Computed values

GaMe3 adsorbed on amorphous SiO2 with 4.1 Si-CH3 per nm², coverage 0.69 × 10¹⁴ cm⁻², molecular state
functional: rev-vdW-DF2//r2SCAN+rVV10
remark: not checked against measurements; one small patch, and a learned potential made the glass; at best metastable, as a reacted form is lower in r2SCAN+rVV10
adsorption energy, defined as E(adsorbate/surface) − E(surface) − E(free adsorbate): -0.51 eV